At the r2SCAN+rVV10//rev-vdW-DF2 level, SiH3CH3(ads) → CH3(ads) + SiH3(ads) on Si-terminated MoSi2(112) (tetragonal phase) precovered with 8.1×10¹⁴ Cl atoms/cm² (in-plane cell area 1.24 nm²) (remark: not checked against measurements; the surface itself rearranges; the layer rearranges into a higher form than its reference, and a lower one may exist; the layer has a lower arrangement that the search missed; may include a further rebuilding of the surface) shows a reaction energy E_rxn, non-interacting separate adsorbates of 1.10 eV. According to rev-vdW-DF2, the band of the N-C stretch of CH3 bonded to N (one mode per cell) at the reacting site after the step O-HfCl3* + MeNH2 → O-HfCl2(NHMe)* + HCl (earlier: HfCl4 binds at O-H and loses Cl as HCl) on low-cristobalite SiO2(101) (single-silanol coverage: 4.9 nm⁻²) (in-plane cell area of 1.6 nm²) (remark: the product may have lower forms) has a mean length of the bonds involved in the stretch of 1.476 Å. At the ωB97M-V//r2SCAN+rVV10 level, the reaction Mg(C5H5)2(g) → MgC5H5* + C5H5* (dissociative adsorption; MgC5H5 goes to the Ga atom and C5H5 to the P atom) at two top atoms that face each other across a trough (bare Ga and bare P) on GaP(110) surface without adsorbates (A = 1.25 nm² per surface cell) (remark: not checked against measurements) shows an E_ads of the unreacted molecule (negative = bound) of -1.10 eV and an energy of reaction, from isolated reactants to product of -0.17 eV. At the HSE06 on r2SCAN geometries level, an added Ag atom in a-Al3O3N (averaged over the lowest-energy site in each cell) (remark: not checked against measurements; a learned potential made the glass) shows a transition level ε(+/−) measured from the VBM of 3.58 eV. At the RPBE//rev-vdW-DF2 level, the elementary step Ru(CH3)F4* → RuF4* + CH3* on RuAl(110) with mixed Al/Ru termination (remark: this method puts whole depositions too far uphill) shows a reaction energy E_rxn, non-interacting separate adsorbates of -0.30 eV. At the DFT-PBEsol level, tetragonal (P42/nmc) Hf0.5Zr0.5O2 with uncompensated vacancies on 3.12% of the O sites (clamped to the polar phase's (001) plane at -2% biaxial strain, in its own lowest orientation, one quasi-random Hf16Zr16O62 cell) (remark: not checked against measurements) shows a short lattice constant of the pseudocubic cell of 4.935 Å, a pseudocubic lattice parameter bpc, with apc ≤ bpc ≤ cpc of 5.134 Å and a length of the longest pseudocubic cell edge of 5.178 Å. At the r2SCAN on HSE06 geometries level, the complex formed by Si replacing Hf and Si replacing Hf in monoclinic hafnia (charge -1, spin 1/2, about C1 symmetry, nucleus: Si with 3 O at 1.67 to 1.70 Å, part of the defect and with the most spin) (remark: this charge is never the stable one; the isotropic part lacks core polarization) shows a ²⁹Si isotropic hyperfine coupling constant of -1647 MHz and an axial component b of the ²⁹Si hyperfine tensor (A∥ = a + 2b) of -58.7 MHz. At the LAK on r2SCAN geometries level, an O atom (bonded to 2 In, 1 Ga and 1 Zn; 3.97 Å from the defect) at interstitial H (charge +1; as a hydroxyl; nearest metals Ga at 2.3 Å, In at 2.5 Å, Zn at 2.5 Å, In at 2.8 Å and In at 3.4 Å) in a-InGaZnO4 (remark: such values missed their lab check; a learned potential made the glass; includes a lasting rearrangement of the glass) shows a ¹⁷O quadrupole coupling C_Q (eQV_zz/h) of 2.07 MHz. According to DFT-r2SCAN, antimony-doped R3m InGaZnO4 with a dopant concentration of 3.1×10²¹ cm⁻³ (25% of the gallium sites) (crystal with separate Ga and Zn layers, neutral dopants in a periodic supercell, undoped r2SCAN lattice parameters, Cs site symmetry, without SOC) (remark: not checked against measurements) has an energy shift on doping of the lowest component of the split conduction band minimum of -2.118 eV, a fraction of conduction-band-edge spectral weight in the lowest of the split levels of 10 %, an energy shift on doping of the second-lowest component of the split conduction band minimum of 0.929 eV and a spectral weight of the second-lowest sublevel of the split CBM of 63 %. At the DFT-r2SCAN level, an O atom (bonded to 3 Ga; 3.33 Å from the defect) (the lower in shift of 2 such) at an O vacancy (charge +2; the missing O was bonded to 3 Ga; nearest metals Ga at 1.7 Å, Ga at 2.0 Å, Ga at 2.8 Å, Ga at 3.3 Å and Ga at 3.3 Å) in a-Ga2O3 (remark: not checked against measurements; a learned potential made the glass; includes a lasting rearrangement of the glass; without the cell's charged background, about 0.2 eV higher per unit of positive charge; with the core hole its sign may differ) shows an initial-state O 1s core-level binding energy shift relative to the O average in the defect-free film of 0.38 eV and an initial-state O 1s core-level binding energy shift relative to the same atom in the defect-free structure of 0.22 eV. At the DFT-HSE06 level, P on Si's site next to a vacancy of Zr in ZrSiO4 in I41/amd (in its lowest form at each charge) (remark: not checked against measurements) shows a transition level ε(−/3−) measured from the VBM of 1.82 eV, a dε(-1/-3)/dP, referenced to the VBM of 15 meV/GPa and a pressure coefficient of the depth of the (-1/-3) charge transition level below the conduction band edge of 12 meV/GPa. According to r2SCAN+rVV10//rev-vdW-DF2, the reaction IrCl(CO)3* → IrCl(CO)2* + CO* on Si-terminated IrSi(011) (axes b < a < c) precovered with 19.1 Ir per nm² (1.57 nm² cell) (remark: the same calculation in rev-vdW-DF2 missed its lab check on clean surfaces' barriers; the top lies below the separated reactants or products) has a saddle-point energy with respect to the gaseous reactant of -3.90 eV. At the DFT-HSE06 level, the complex formed by Ga replacing Mg and Sc replacing Mg in magnesium oxide (MgO) (charge -1, spin 1/2, about C2v symmetry, nucleus: O with 5 Mg at 2.04 to 2.15 Å and 1 Ga at 2.19 Å, 4.54 Å from the atom with the most spin, mean of 2 alike) shows a PAW-sphere p spin population of the atom of -0.005 electrons. At the r2SCAN+rVV10 level, Fe_3 on F-terminated TiN(111), F filling every site of the next N layer (energetically best arrangement flat on the substrate) (remark: an idealized termination) shows a smallest Fe-Fe separation within the cluster of 2.22 Å, a shortest distance to a surface F atom of 2.05 Å, a cluster net charge from Bader analysis of 0.92 e, a net Hirshfeld spin moment of the cluster of 9.0 Bohr magnetons and a cluster–support adhesion energy, E_adh (gas-phase cluster fixed in the adsorbed geometry as reference, positive for binding) of 0.81 eV. According to PBE0-D3(BJ)//ωB97X-D3(BJ), the gas-phase dissociative ionization e⁻ + CoCp(CO)(py) → Co(CO)(py)⁺ + Cp + 2 e⁻ (py: pyridine) (remark: not checked against measurements; the double hybrid and the other functionals disagree; a ground state's spin is unsure) has a reaction threshold energy from thermochemistry at 0 K of 8.28 eV. At the PBEsol ΔSCF on r2SCAN+rVV10 geometries level, a surface In atom (bonded to 3 P, and to N of the adsorbate; 0.2 Å below the adsorbate-free surface's top heavy atom; one of 2 alike) beside reacted Sn(NMe2)4 (split into C6H18N3Sn (on In) and C2H6N (on P)) on bare InP(110) (coverage 0.68 per nm²) (remark: its lab check passed, but had no case like this; other products may be lower) shows an In 3d5/2 CLS relative to the substrate component of -0.02 eV.